Calculated properties

1. an O vacancy near the interface of Al2O3 on In0.5Ga0.5As(110), 4.2 Å into the amorphous Al2O3 from interface 2, the lower (110) face of In0.5Ga0.5As against Al2O3, at a site bonded to 3 Al: TASK (remark: one site in one model; a metastable level in HSE06; the same calculation in HSE06 missed its lab check) +1/0 CTL relative to the In0.5Ga0.5As VBM 0.16 eV
2. Ga vacancy (V_Ga) near the heterojunction of pseudomorphic In0.5Ga0.5As with InP(001), 2.3-Å depth into In0.5Ga0.5As relative to interface 1, bonded to 4 As atoms: TASK (remark: one site in one model; the defect moves or rebonds away from this site; not converged with the cell's size; the same calculation in HSE06 missed its lab check) +1/-2 CTL relative to the In0.5Ga0.5As VBM 0.35 eV
3. As vacancy near the heterointerface of In0.5Al0.5As grown pseudomorphically on In0.5Ga0.5As(001), 3.7 Å deep in In0.5Ga0.5As from interface 1, site coordinated by 2 Ga and 2 In: HISS (remark: one site in one model; one charge is only metastable; not converged with the cell's size; the same calculation in HSE06 missed its lab check) +1/-1 CTL relative to the In0.5Ga0.5As VBM 0.98 eV, 0/-1 CTL relative to the In0.5Ga0.5As VBM 0.97 eV, -1/-2 CTL relative to the In0.5Ga0.5As VBM 1.43 eV